Simulation summary

Q: What does r2SCAN meta-GGA give for V6AuSb in Pm-3?
A: The electric field gradient Vzz at V is 2.65 ×10²¹ V/m², the V quadrupolar asymmetry parameter ηQ is 0.49, the magnitude of the V quadrupole coupling constant is 3.33 MHz, the highest V NQR frequency is 0.696 MHz, the electric field gradient Vzz at Sb is 2.30 ×10²¹ V/m² and the Sb quadrupolar asymmetry parameter ηQ is 0.00.

Task: estimate the r2SCAN meta-GGA result for GdNi4As2 in P4_2/mnm.
Answer: electric field gradient Vzz at Gd -5.30 ×10²¹ V/m², Gd quadrupolar asymmetry parameter ηQ 0.42, magnitude of the Gd quadrupole coupling constant 163 MHz, highest Gd NQR frequency 83.8 MHz, electric field gradient Vzz at Ni -1.80 ×10²¹ V/m² and Ni quadrupolar asymmetry parameter ηQ 0.09

Q: What does r2SCAN meta-GGA give for LiSr2Be(B2O5)(BO3) in P2_1/c?
A: The electric field gradient Vzz at Li is 0.32 ×10²¹ V/m², the Li quadrupolar asymmetry parameter ηQ is 0.70, the magnitude of the Li quadrupole coupling constant is 0.309 MHz, the highest Li NQR frequency is 0.166 MHz, the electric field gradient Vzz at Be is -0.105 ×10²¹ V/m² and the Be quadrupolar asymmetry parameter ηQ is 0.83.

Task: estimate the r2SCAN meta-GGA result for Zr2ZnGa2 in C2/m.
Answer: electric field gradient Vzz at Zn 2.92 ×10²¹ V/m², Zn quadrupolar asymmetry parameter ηQ 0.65, magnitude of the Zn quadrupole coupling constant 8.62 MHz and highest Zn NQR frequency 2.42 MHz